First-principles data

- gas-phase reaction MoO2F2 + SiH4 → MoO2HF + SiH3F: ωB97M(2)//PBE0-D3(BJ) (remark: not checked against measurements) ΔH_rxn at 298 K 6.8 kJ mol⁻¹
- Si(110) surface with each outermost Si atom capped by one H atom, surface Si atom (bonded to 3 Si, and to C of the adsorbate; level with the adsorbate-free surface's top heavy atom) beside reacted CF2 (turned into CHF2 (with H from the slab, on Si)), 0.80 nm⁻² coverage: PBEsol ΔSCF on r²SCAN+rVV10 geometries (remark: other products may be lower) silicon 2p3/2 ionisation energy referred to the adsorbate-free surface's vacuum level after calibration against a single measured line 104.28 eV, Si 2p3/2 binding energy shift relative to the substrate peak 0.25 eV